Simulation summary

formula & space group & case & functional & remark & result \\
\hline
solid Re(C5HMe4)O3 (C5HMe4 has SMILES Cc1c(C)c(C)[cH-]c1C) & - & molecular crystal, space group P21/c & rev-vdW-DF2 & this method missed its lab check on differences between like compounds; melting and decomposition are ignored; this method overstates metal-organics' vapor pressures, on average over tenfold; this functional's sublimation energies depend on the pseudopotentials & common logarithm of the equilibrium vapor pressure in Pa at 25 °C -4.6; common logarithm of the equilibrium vapor pressure in Pa at 125 °C 0.7; common logarithm of the equilibrium vapor pressure in Pa at 175 °C 2.4; common logarithm of the equilibrium vapor pressure in Pa at 225 °C 3.8; temperature at which the vapour pressure of the solid reaches 1 Torr 439 K \\
CoSi2 & Fm-3m & Ni on Co's site near Co on Si's site & DFT (PBEsol) & not checked against measurements & formation energy relative to that of Ni on Si's site 0.09 eV \\